Calculated properties

Calculations on the (1 0 0) surface of NiCoMn2P2 in Pmn21 (6.8 Å film) with DFT-PBEsol yield a mean NN distance of 2.224 Å, a height difference between the highest and lowest nuclei in the film of 5.307 Å and a minimum interatomic distance of 2.140 Å.
With rev-vdW-DF2, we obtain for a sheet of 1T-TiSe2 in P-3m1 (3 layers) a mean NN distance of 2.553 Å, a vertical distance between the top and bottom atoms of 15.24 Å and a mean layer spacing of 6.066 Å.